Computed values

- MgBe2Se3 (magnesium beryllium selenide) (space group No. 9): r2SCAN meta-GGA atomic volume 19.9 Å³/atom
- Mg-Sc-Ni compound MgSc3Ni2 (space group No. 123), (110) face, slab thickness = 6.7 Å: r2SCAN meta-GGA (remark: doubtful) DOS near EF (about ±0.2 eV) 0.719 states/eV per atom
- lead zirconate (PbZrO3) (space group No. 74): HSE06 hybrid DFT unit-cell edge length a 5.845 Å, b-axis length 8.181 Å, cell length c 5.881 Å
- Hf4GeC2Bi (space group P-6m2): r2SCAN+SOC DOS near EF (about ±0.2 eV) 0.418 states/eV per atom